First-principles data

isolated slab of 5 cation layers cleaved from bulk Fm-3m fluorite CeO2 parallel to (111), with 7 H2O taken up on each face per 51 Å² cell | PBEsol on r2SCAN+rVV10 geometries (remark: not checked against measurements) | energy relative to the bulk cubic (fluorite, Fm-3m) phase and free H2O at 0 K: -259.6 meV per cation